First-principles data

DFT-HSE06 gives the (110) surface plane of Fe$_5$PtPdNi$_3$ (P4mm) (5.5 Å film) (remark: doubtful: it includes the strain energy of another functional's geometry) a surface formation energy of 1.9 J/m2.